Calculated properties

Compound; Space group; Case; Functional; Remark; E_form [eV/atom]
Tl2ZrBr6; R-3; sheet, 1 layer; rVV10; -; -1.36
filled β-Mn-type Mo3Ni2N; -; -; LDA; doubtful: it includes the strain energy of another functional's geometry; -0.41
CsVCl6; F-43m; -; SevenNet-l3i5 (machine-learned potential); -; -1.33
Ti2Rh3; I4/mmm; -; r2SCAN+rVV10; doubtful: it includes the strain energy of another functional's geometry; -0.75
RuIrO4; I41md; -; r²SCAN; -; -1.08
HfZrCoNi; Amm2; -; r²SCAN; -; -0.37
V2MoAu; P4/nmm; -; r²SCAN; -; -0.09
Sr4Cu2Al3; C2/m; -; r²SCAN; -; -0.16
Sc4CBiPb; Cmcm; -; PBEsol; doubtful: it relaxed to a cell whose proportions differ from the given one's by over 8%; -0.74
Cs2FeH4; I4/mmm; -; LDA; doubtful: it includes the strain energy of another functional's geometry; -0.02
BeMg2TeSeS; Cm; -; HSE06; -; -1.10
LuIrSn; P-62m; -; optB88-vdW; doubtful: it includes the strain energy of another functional's geometry; -0.69